Task: estimate the LAK result for C on O's site in a stack of monoclinic HfO2(001) between Ti3AlC(001) electrodes (9.2 Å from the electrode's outer plane at interface 1, in the monoclinic HfO2, at a site bonded to 3 Hf, 7.5×10¹³ per cm²) (remark: one site in one model; includes a wider rearrangement of the stack; a lone defect's would differ; far spins add noise; not checked against measurements).
Answer: energy to form the defect with electrons exchanged at the electrode Fermi level and atoms with graphite and free O₂ molecules 6.48 eV

Task: estimate the LAK result for interstitial H in a stack of amorphous Ta2O5 between TiN(001) electrodes with 5.2 more O per nm² (3.3 Å inside the electrode from interface 1, 8.6×10¹³ per cm²) (remark: one site in one model; not checked against measurements).
Answer: E_form (EF = electrode Fermi level, μ referenced to molecular H₂) 2.38 eV

Task: estimate the HSE result for La at the Ru site in a Ru(0001)-electrode stack of amorphous Al₂O₃ (in the interfacial atomic layer of the electrode at interface 1, 1 O and 9 Ru nearest neighbours, areal density 10.5×10¹³ cm⁻²) (remark: one site in one model; run without spin; a hybrid's energy for a metal is a doubtful reference; not checked against measurements).
Answer: defect formation energy at the Fermi energy of the electrode relative to double-hcp lanthanum and hcp ruthenium -1.26 eV